Calculated properties

Compound	Symmetry	System	Method	Remark	Result	measured
tetragonal HfZr2GeO8	P-4m2	at p = 5 GPa	PBE	-	hole eff. mass (directional harmonic avg.) 1.370 m₀	-
monoclinic cadmium tin oxide CdSnO3	C2/m	under uniaxial strain of +1.2% in the [010] direction	r2SCAN	doubtful	hole eff. mass (directional harmonic avg.) 2.938 m₀	-
monoclinic scandium copper aluminum oxide ScCu2AlO4	C2/m	-	PBEsol	doubtful	hole eff. mass (directional harmonic avg.) 5.744 m₀	-
rhombohedral barium aluminum zirconium oxide BaAl2ZrO6	R32	-	PBEsol	-	hole eff. mass (directional harmonic avg.) 1.030 m₀	-
rhombohedral BiSbSe2Te	R3m	-	PBE+D3(BJ)	-	hole eff. mass (directional harmonic avg.) 0.126 m₀; G_VRH 24.63 GPa; Hill-averaged Young's modulus 61.22 GPa; c11 83.61 GPa; c12 24.11 GPa	-
orthorhombic yttrium scandium gallium nitride YScGaN3	Imm2	-	PBEsol	-	hole eff. mass (directional harmonic avg.) 0.437 m₀	-
rhombohedral yttrium gallium oxide YGaO3	R-3c	-	PBE	-	hole eff. mass (directional harmonic avg.) 1.201 m₀	-
tetragonal InPS4	I-4	uniaxial strain ∥ [100]: +3%, transverse dimensions constant	LDA	-	hole eff. mass (directional harmonic avg.) 0.964 m₀	-
cubic Cs2LiIrC6N6	Fm-3m	biaxially strained by +3.6% in the (001) plane, cell otherwise fixed	mBJ	doubtful	hole eff. mass (directional harmonic avg.) 2.734 m₀	-
alpha-NaAlO2	R-3m	-2.4% biaxial strain in the (0001) plane	PBE	doubtful	hole eff. mass (directional harmonic avg.) 1.035 m₀	-
cubic SiO2	Fd-3m	at p = 1.5 GPa	PBE	doubtful	hole eff. mass (directional harmonic avg.) 1.587 m₀	-
monoclinic gallium scandium aluminum nitride GaSc3AlN5	Cm	-	MS2	-	hole eff. mass (directional harmonic avg.) 0.476 m₀	-
cubic magnesium bismuth hydride Mg3BiH3	Pm-3m	-	PBEsol	-	hole eff. mass (directional harmonic avg.) 0.541 m₀; G_VRH 23.47 GPa; Hill-averaged Young's modulus 58.18 GPa; c11 83.21 GPa; c12 14.21 GPa	-
Sc2GaAl2Sb5	Imm2	-	LDA	-	hole eff. mass (directional harmonic avg.) 0.350 m₀	-
orthorhombic barium calcium titanium oxide Ba2CaTi3O9	Amm2	biaxially strained by -0.75% in the (001) plane	PBEsol	-	hole eff. mass (directional harmonic avg.) 1.249 m₀	-
trigonal gallium aluminum nitride Ga2AlN3	P3m1	-	PBE	-	hole eff. mass (directional harmonic avg.) 0.487 m₀	-
PbZnSe2	P63mc	-	rVV10	-	hole eff. mass (directional harmonic avg.) 0.762 m₀	-
tetragonal potassium lanthanum zirconium oxide KLaZr2O6	I-42m	biaxially strained by +1.6% in the (001) plane, cell otherwise fixed	PBE	-	hole eff. mass (directional harmonic avg.) 1.402 m₀; strain energy 6.758 meV atom⁻¹; mean in-plane normal stress in the tension-positive convention 4.961 GPa	-
monoclinic Sn2PtS5Se	Cm	biaxially strained by +2% in the (100) plane	PBE+D3(BJ)	-	hole eff. mass (directional harmonic avg.) 0.509 m₀; strain energy 4.599 meV atom⁻¹; mean in-plane normal stress in the tension-positive convention 1.725 GPa	-
orthorhombic gallium scandium indium nitride GaScInN3	Imm2	-	PBEsol	-	hole eff. mass (directional harmonic avg.) 0.461 m₀	-
rhombohedral bismuth aluminum oxide BiAlO3	R3m	biaxially strained by +1.5% in the (0001) plane	PBEsol	-	hole eff. mass (directional harmonic avg.) 1.380 m₀; strain energy 5.246 meV atom⁻¹; mean in-plane normal stress in the tension-positive convention 5.312 GPa	-
Ba8Sb4OH2	I4/mmm	-1.2% biaxial strain in the (001) plane	PBEsol	-	hole eff. mass (directional harmonic avg.) 0.224 m₀; strain energy 2.628 meV atom⁻¹; mean in-plane normal stress in the tension-positive convention -1.050 GPa	-
monoclinic ordered Si0.5Ge2.5N4	Pm	biaxially strained by +3% in the (001) plane	PBE	doubtful	hole eff. mass (directional harmonic avg.) 1.365 m₀; strain energy 22.37 meV atom⁻¹	-
hübnerite (MnWO4)	-	biaxially strained by +4.5% in the (100) plane	PBEsol	-	hole eff. mass (directional harmonic avg.) 1.053 m₀; largest local spin magnetic moment μ_spin 4.273 μ_B; strain energy 29.87 meV atom⁻¹; mean in-plane normal stress in the tension-positive convention 9.475 GPa	unstrained MnWO4 (P2/c): ordered moment 4.42 μB (for Mn)